Relaxed structures from a DFT study of interstitial O at the C core of the 90° Shockley partial in SiC (F-43m)

They can include metastable forms and reference structures, such as a clean host or a free molecule. Learned potentials proposed many of the starting structures, and made any amorphous part.

The host after the guest has left (288 C and 288 Si atoms), relaxed in r2SCAN with forces of up to 0.13 eV/Å left:
576
Lattice="15.0888 -15.1411 0.0158 16.9147 15.1411 -0.0209 0 0 12.3218" pbc="T T T"
C 15.697 -12.925 0.019
Si 17.449 -12.283 0.017
C 12.046 -10.417 0.017
C 17.388 -10.396 0.01
Si 13.83 -9.778 0.015
C 8.442 -7.881 0.017
C 13.821 -7.882 0.009
Si 15.607 -7.252 0.008
C 15.648 -5.361 0.007
Si 22.69 -4.799 0.008
Si 6.598 -4.69 0.01
Si 12.091 -4.713 0.003
Si 17.436 -4.731 0.004
C 22.732 -2.922 0.005
C 6.522 -2.8 0.006
C 12.197 -2.822 0.002
C 17.548 -2.841 0.004
Si 2.87 -2.191 0.01
Si 14.038 -2.197 0.006
C 2.601 -0.304 0.039
C 14.297 -0.314 0.009
C 29.318 -0.346 -0.001
Si 0.79 0.324 0.018
Si 16.099 0.323 0.002
Si 6.046 0.364 0.019
C 27.254 2.148 0.016
C 16.273 2.21 -0.001
Si 18.072 2.845 -0.002
Si 23.543 2.771 0.03
Si 29.032 2.826 0.007
Si 12.818 2.894 -0.004
C 18.147 4.736 -0.004
C 23.545 4.692 0.012
C 12.864 4.757 -0.005
Si 25.351 5.328 0.008
Si 19.942 5.362 0
C 19.962 7.26 -0.005
Si 11.108 7.828 -0.009
Si 21.751 7.896 -0.001
C 11.092 9.68 -0.004
C 21.728 9.796 -0.009
Si 18.125 10.413 -0.016
Si 24.496 -2.385 0.078
Si 10.908 0.499 0.139
C 24.963 -0.584 0.382
C 26.36 -0.584 1.176
Si 8.808 0.505 1.167
C 9.409 -2.73 1.449
C 20.026 -10.363 1.531
C 11.128 -7.883 1.55
C 16.492 -7.879 1.547
C 21.771 -7.879 1.534
Si 23.54 -7.294 1.543
Si 18.263 -7.243 1.544
C 18.3 -5.361 1.544
C 23.537 -5.444 1.548
C 7.548 -5.293 1.546
C 12.969 -5.349 1.549
Si 9.367 -4.658 1.508
Si 14.777 -4.726 1.548
Si 20.076 -4.74 1.543
C 20.169 -2.855 1.543
Si 26.977 -2.424 1.474
Si 11.338 -2.151 1.528
Si 16.71 -2.2 1.546
Si 21.946 -2.25 1.548
C 22.198 -0.361 1.535
C 16.957 -0.315 1.538
Si 18.793 0.315 1.524
C 3.255 2.233 1.537
C 13.642 2.217 1.538
C 18.956 2.204 1.531
C 8.442 2.319 1.466
Si 15.419 2.848 1.538
Si 20.783 2.814 1.532
Si 4.977 2.908 1.518
Si 10.194 2.944 1.522
C 15.491 4.733 1.532
C 20.839 4.719 1.535
C 26.244 4.658 1.549
C 10.215 4.792 1.532
Si 22.645 5.343 1.55
Si 6.691 5.405 1.506
Si 11.986 5.371 1.534
Si 17.269 5.37 1.533
C 11.989 7.23 1.535
C 17.287 7.26 1.528
C 22.662 7.263 1.539
Si 13.752 7.85 1.518
Si 19.067 7.896 1.531
C 13.726 9.714 1.5
C 19.038 9.792 1.527
Si 15.464 10.388 1.515
Si 20.818 10.436 1.53
C 15.373 12.278 1.507
Si 17.106 12.934 1.519
C 16.859 14.825 1.536
C 13.035 -12.932 1.568
Si 14.803 -12.295 1.562
C 14.733 -10.403 1.555
Si 11.128 -9.801 1.561
Si 16.502 -9.767 1.551
Si 7.542 -7.226 1.556
Si 12.93 -7.25 1.551
Si 25.303 -4.894 1.566
C 25.285 -3.08 1.596
C 3.822 -2.808 1.553
C 14.888 -2.833 1.551
Si 5.607 -2.14 1.568
C 5.332 -0.253 1.615
C 11.753 -0.299 1.589
Si 3.475 0.348 1.567
Si 13.497 0.327 1.559
Si 30.128 0.315 1.556
C 24.378 2.116 1.604
Si 26.281 2.705 1.58
Si 23.967 0.243 1.67
C 26.18 -0.386 2.643
C 9.088 -0.275 2.894
C 27.889 -2.978 3.004
Si 8.599 -2.102 3.022
Si 7.573 2.949 3.014
C 7.575 4.804 3.039
Si 12.848 10.309 3.043
Si 14.477 12.9 3.049
C 15.711 -12.922 3.098
Si 17.462 -12.28 3.097
C 12.055 -10.401 3.1
C 17.395 -10.394 3.09
Si 13.835 -9.769 3.095
Si 19.15 -9.75 3.082
C 8.437 -7.879 3.094
C 13.827 -7.877 3.09
C 19.139 -7.872 3.082
Si 20.904 -7.252 3.078
Si 10.232 -7.228 3.085
Si 15.612 -7.247 3.087
C 15.654 -5.358 3.086
C 20.925 -5.382 3.083
C 10.256 -5.299 3.072
Si 22.692 -4.794 3.087
Si 12.081 -4.702 3.088
Si 17.443 -4.724 3.085
Si 6.65 -4.632 3.091
C 22.738 -2.924 3.091
C 12.166 -2.804 3.097
C 17.556 -2.837 3.086
C 6.644 -2.665 3.091
Si 24.49 -2.379 3.127
Si 2.866 -2.194 3.087
Si 14.027 -2.19 3.091
Si 19.355 -2.206 3.089
C 2.622 -0.303 3.09
C 14.295 -0.307 3.111
C 19.604 -0.321 3.092
C 29.305 -0.348 3.111
Si 0.822 0.326 3.079
Si 10.86 0.346 3.091
Si 16.103 0.325 3.087
Si 21.427 0.301 3.106
C 11.01 2.235 3.058
C 16.279 2.212 3.075
C 21.644 2.188 3.097
C 27.268 2.197 3.133
C 5.817 2.355 3.07
Si 18.078 2.846 3.072
Si 23.493 2.786 3.134
Si 29.034 2.847 3.088
Si 12.785 2.85 3.072
C 12.844 4.729 3.074
C 18.153 4.739 3.072
C 23.533 4.7 3.103
Si 25.341 5.333 3.084
Si 9.339 5.397 3.067
Si 14.616 5.356 3.071
Si 19.949 5.367 3.075
C 14.63 7.234 3.065
C 9.337 7.25 3.071
C 19.972 7.272 3.071
Si 11.109 7.833 3.082
Si 16.394 7.88 3.067
Si 21.767 7.913 3.076
C 11.099 9.682 3.091
C 16.361 9.768 3.059
C 21.76 9.835 3.07
Si 18.123 10.409 3.064
C 18.026 12.298 3.059
C 24.809 -0.503 3.173
Si 6.01 0.505 3.216
Si 27.549 0.325 3.567
Si 8.102 0.512 4.251
Si 27.036 -2.351 4.533
C 8.433 2.322 4.549
C 13.048 -12.934 4.644
Si 14.813 -12.291 4.641
C 14.736 -10.4 4.635
C 20.028 -10.357 4.63
Si 11.13 -9.784 4.635
Si 16.506 -9.765 4.631
C 11.13 -7.874 4.626
C 16.494 -7.877 4.628
C 21.78 -7.87 4.616
Si 23.55 -7.274 4.624
Si 7.539 -7.226 4.634
Si 12.931 -7.247 4.627
Si 18.266 -7.24 4.623
C 12.971 -5.351 4.623
C 18.304 -5.356 4.625
C 23.556 -5.414 4.628
C 7.547 -5.296 4.631
Si 25.32 -4.824 4.647
Si 9.363 -4.66 4.623
Si 14.777 -4.727 4.624
Si 20.083 -4.733 4.625
C 3.806 -2.827 4.622
C 14.888 -2.839 4.624
C 20.186 -2.847 4.63
C 9.401 -2.732 4.62
Si 16.702 -2.2 4.621
Si 21.978 -2.239 4.644
Si 5.574 -2.141 4.628
C 16.933 -0.315 4.621
Si 13.433 0.338 4.646
Si 18.732 0.324 4.615
Si 30.212 0.309 4.62
C 3.251 2.234 4.626
C 13.631 2.218 4.617
C 18.934 2.213 4.618
Si 15.417 2.844 4.614
Si 20.752 2.84 4.628
Si 26.281 2.793 4.649
Si 4.975 2.915 4.622
Si 10.189 2.9 4.595
C 15.49 4.731 4.613
C 20.828 4.735 4.623
C 26.238 4.707 4.63
C 10.212 4.765 4.602
Si 6.697 5.407 4.59
Si 11.982 5.363 4.616
Si 17.27 5.366 4.612
Si 22.635 5.352 4.636
C 11.989 7.227 4.62
C 17.287 7.256 4.608
C 22.658 7.267 4.622
Si 13.752 7.853 4.607
Si 19.066 7.891 4.611
C 13.726 9.723 4.595
C 19.035 9.784 4.605
Si 15.468 10.389 4.6
Si 20.813 10.427 4.609
C 15.379 12.276 4.592
Si 17.118 12.93 4.601
C 16.923 14.824 4.606
C 25.311 -2.96 4.675
Si 11.294 -2.153 4.651
C 22.31 -0.358 4.66
C 5.161 -0.279 4.683
C 11.572 -0.27 4.694
Si 3.417 0.339 4.65
C 24.417 2.134 4.69
Si 24.222 0.233 4.813
C 7.822 -0.281 5.962
Si 27.577 0.304 5.962
C 27.875 -2.946 6.124
Si 8.318 -2.135 6.094
C 19.558 -0.319 6.147
C 29.376 -0.341 6.146
Si 21.375 0.299 6.141
C 5.87 2.26 6.146
Si 7.583 2.937 6.101
C 7.576 4.793 6.124
Si 9.342 5.388 6.14
C 9.34 7.244 6.144
C 14.638 7.247 6.15
Si 16.401 7.885 6.149
C 16.367 9.771 6.143
Si 12.841 10.336 6.132
Si 18.129 10.411 6.146
C 18.035 12.299 6.144
Si 14.484 12.906 6.132
C 15.712 -12.922 6.182
Si 17.458 -12.279 6.179
C 12.046 -10.406 6.175
C 17.394 -10.392 6.171
Si 13.831 -9.772 6.173
Si 19.147 -9.737 6.163
C 8.433 -7.873 6.179
C 13.821 -7.878 6.169
C 19.138 -7.863 6.163
Si 10.234 -7.237 6.166
Si 15.608 -7.249 6.168
Si 20.907 -7.248 6.158
C 15.647 -5.36 6.166
C 20.932 -5.376 6.163
C 10.269 -5.325 6.152
Si 22.704 -4.786 6.171
Si 6.598 -4.69 6.171
Si 12.089 -4.714 6.163
Si 17.435 -4.727 6.164
C 22.765 -2.911 6.183
C 6.523 -2.799 6.167
C 12.194 -2.823 6.162
C 17.539 -2.84 6.163
Si 2.877 -2.192 6.173
Si 14.032 -2.198 6.163
Si 19.334 -2.207 6.158
C 2.625 -0.305 6.202
C 14.288 -0.315 6.164
Si 0.828 0.326 6.182
Si 16.085 0.323 6.155
Si 6.047 0.365 6.18
C 16.27 2.21 6.158
C 21.627 2.19 6.169
C 27.241 2.193 6.175
C 11.066 2.344 6.151
Si 18.067 2.848 6.159
Si 23.48 2.781 6.217
Si 29.03 2.84 6.162
Si 12.82 2.894 6.157
C 18.146 4.738 6.157
C 23.526 4.698 6.184
C 12.865 4.758 6.157
Si 25.332 5.341 6.169
Si 14.628 5.371 6.154
Si 19.94 5.366 6.164
C 19.962 7.262 6.157
Si 11.106 7.847 6.159
Si 21.751 7.895 6.162
C 11.09 9.712 6.174
C 21.729 9.796 6.153
Si 24.525 -2.338 6.266
Si 10.91 0.499 6.299
C 24.953 -0.512 6.597
C 26.542 -0.495 7.286
Si 8.81 0.506 7.328
C 9.408 -2.73 7.611
Si 26.961 -2.322 7.628
C 8.444 2.32 7.626
C 13.045 -12.931 7.713
Si 14.808 -12.291 7.717
C 14.733 -10.402 7.713
C 20.028 -10.363 7.692
Si 11.121 -9.8 7.716
Si 16.502 -9.768 7.71
C 11.125 -7.883 7.71
C 16.489 -7.881 7.707
C 21.775 -7.88 7.693
Si 12.926 -7.252 7.71
Si 23.547 -7.295 7.7
Si 7.539 -7.223 7.721
Si 18.26 -7.247 7.704
C 12.965 -5.351 7.709
C 18.292 -5.366 7.703
C 23.547 -5.448 7.704
C 7.547 -5.291 7.709
Si 25.297 -4.842 7.749
Si 9.365 -4.658 7.67
Si 14.771 -4.729 7.707
Si 20.067 -4.75 7.702
C 20.146 -2.866 7.699
C 3.825 -2.809 7.717
C 14.876 -2.837 7.71
Si 21.918 -2.269 7.704
Si 11.337 -2.152 7.688
Si 16.691 -2.202 7.703
Si 5.609 -2.14 7.731
C 22.115 -0.375 7.669
C 16.909 -0.316 7.702
Si 3.481 0.347 7.734
Si 13.496 0.325 7.721
Si 18.715 0.321 7.691
Si 30.177 0.316 7.68
C 3.258 2.233 7.701
C 13.642 2.215 7.699
C 18.934 2.21 7.703
Si 26.249 2.735 7.708
Si 15.419 2.846 7.701
Si 20.76 2.83 7.714
Si 4.979 2.907 7.68
Si 10.196 2.946 7.682
C 15.493 4.732 7.695
C 20.829 4.729 7.71
C 26.228 4.675 7.702
C 10.216 4.794 7.692
Si 22.639 5.342 7.726
Si 6.694 5.404 7.666
Si 11.987 5.375 7.694
Si 17.27 5.37 7.697
C 11.99 7.237 7.696
C 17.289 7.26 7.692
C 22.66 7.262 7.707
Si 13.751 7.863 7.689
Si 19.068 7.897 7.696
C 13.722 9.738 7.681
C 19.041 9.792 7.691
Si 15.467 10.392 7.681
Si 20.82 10.436 7.693
C 15.379 12.277 7.673
Si 17.113 12.932 7.682
C 16.892 14.824 7.688
C 25.269 -2.996 7.813
C 5.335 -0.253 7.779
C 11.752 -0.3 7.751
C 24.359 2.105 7.781
Si 23.884 0.223 7.948
C 9.087 -0.275 9.056
Si 27.412 0.273 9.07
Si 19.145 -9.759 9.242
C 13.819 -7.886 9.249
C 19.129 -7.886 9.242
Si 15.605 -7.255 9.247
Si 20.893 -7.274 9.236
Si 10.232 -7.229 9.247
C 15.644 -5.365 9.246
C 20.902 -5.416 9.24
C 10.255 -5.3 9.233
Si 22.669 -4.851 9.237
Si 12.08 -4.703 9.249
Si 17.43 -4.733 9.243
C 22.674 -3.026 9.23
C 27.843 -2.894 9.199
C 17.532 -2.846 9.242
Si 19.321 -2.22 9.239
Si 8.599 -2.102 9.184
C 19.531 -0.33 9.234
C 29.279 -0.335 9.169
Si 0.813 0.325 9.244
Si 21.326 0.273 9.201
C 11.01 2.235 9.219
C 16.274 2.21 9.243
C 27.232 2.165 9.216
C 5.818 2.354 9.232
Si 12.785 2.849 9.233
Si 18.07 2.847 9.243
Si 29.024 2.821 9.224
Si 7.573 2.948 9.175
C 12.844 4.727 9.233
C 18.15 4.741 9.239
C 7.576 4.802 9.2
Si 25.343 5.331 9.248
Si 9.34 5.397 9.228
Si 14.616 5.355 9.232
Si 19.945 5.371 9.245
C 9.338 7.249 9.232
C 14.631 7.235 9.226
C 19.971 7.274 9.238
Si 11.109 7.838 9.239
Si 16.395 7.881 9.229
Si 21.766 7.914 9.242
C 16.362 9.769 9.222
C 21.76 9.836 9.234
Si 12.828 10.357 9.212
Si 18.124 10.41 9.227
C 18.026 12.299 9.223
Si 14.465 12.917 9.194
C 15.706 -12.924 9.258
Si 17.458 -12.284 9.259
C 12.042 -10.421 9.253
C 17.389 -10.4 9.25
Si 13.828 -9.781 9.251
C 8.437 -7.88 9.258
Si 6.65 -4.632 9.255
C 12.163 -2.806 9.259
C 6.644 -2.665 9.254
Si 2.865 -2.193 9.25
Si 14.022 -2.192 9.255
C 2.617 -0.303 9.256
C 14.287 -0.31 9.279
Si 10.861 0.346 9.253
Si 16.089 0.323 9.259
C 21.641 2.164 9.261
Si 23.518 2.755 9.322
C 23.536 4.684 9.278
C 11.095 9.69 9.25
Si 24.358 -2.36 9.364
Si 6.009 0.504 9.381
C 23.852 -0.528 9.79
Si 8.102 0.511 10.413
C 22.318 -0.505 10.563
Si 26.958 -2.282 10.732
C 26.745 -0.381 10.654
C 8.432 2.321 10.71
C 13.721 9.731 10.745
C 15.366 12.287 10.745
C 13.023 -12.94 10.794
Si 14.797 -12.301 10.797
C 14.726 -10.41 10.794
C 20.024 -10.362 10.792
Si 11.143 -9.782 10.795
Si 16.497 -9.774 10.791
C 11.136 -7.873 10.786
C 16.484 -7.886 10.788
C 21.774 -7.881 10.777
Si 18.255 -7.254 10.782
Si 23.544 -7.289 10.787
Si 7.541 -7.229 10.798
Si 12.933 -7.248 10.788
C 12.971 -5.352 10.785
C 18.286 -5.374 10.783
C 23.542 -5.435 10.79
C 7.548 -5.298 10.794
Si 20.059 -4.766 10.778
Si 25.304 -4.848 10.801
Si 9.363 -4.661 10.785
Si 14.776 -4.729 10.787
C 25.28 -3 10.828
C 20.136 -2.89 10.777
C 3.805 -2.826 10.784
C 14.887 -2.841 10.788
C 9.401 -2.733 10.782
Si 21.908 -2.333 10.755
Si 11.295 -2.154 10.814
Si 16.7 -2.203 10.786
Si 5.572 -2.141 10.791
C 5.156 -0.279 10.848
C 16.937 -0.318 10.792
Si 3.41 0.338 10.815
Si 13.432 0.337 10.814
Si 18.739 0.319 10.779
Si 30.126 0.308 10.751
C 3.246 2.232 10.789
C 13.629 2.217 10.78
C 18.94 2.209 10.784
Si 15.415 2.843 10.779
Si 20.765 2.827 10.785
Si 26.327 2.8 10.796
Si 4.972 2.911 10.783
Si 10.189 2.899 10.757
C 15.489 4.728 10.774
C 20.832 4.728 10.786
C 26.273 4.707 10.783
C 10.211 4.764 10.764
Si 22.641 5.348 10.799
Si 6.693 5.4 10.752
Si 11.982 5.36 10.773
Si 17.267 5.367 10.776
C 11.989 7.221 10.773
C 17.287 7.257 10.77
C 22.66 7.265 10.784
Si 13.749 7.856 10.761
Si 19.065 7.893 10.775
C 19.035 9.786 10.768
Si 15.463 10.395 10.756
Si 20.812 10.428 10.771
Si 17.105 12.934 10.758
C 16.868 14.826 10.758
C 11.571 -0.27 10.858
C 24.545 2.13 10.864
Si 24.981 0.234 10.994
C 7.821 -0.282 12.123
Si 21.522 0.269 12.231
Si 27.522 0.26 12.247
Si 19.141 -9.741 12.324
C 19.132 -7.869 12.323
Si 20.9 -7.256 12.318
Si 10.239 -7.238 12.328
C 20.92 -5.385 12.322
C 10.272 -5.326 12.313
C 27.859 -2.946 12.255
Si 19.348 -2.217 12.317
Si 8.318 -2.135 12.255
C 19.649 -0.333 12.277
C 21.686 2.167 12.299
C 5.868 2.259 12.308
C 11.065 2.344 12.312
Si 7.582 2.935 12.263
C 7.573 4.79 12.287
Si 9.339 5.384 12.303
Si 14.626 5.369 12.311
C 9.336 7.238 12.31
C 14.638 7.242 12.302
Si 16.398 7.886 12.307
C 16.363 9.774 12.299
Si 12.836 10.323 12.281
C 18.027 12.303 12.302
Si 14.47 12.901 12.289
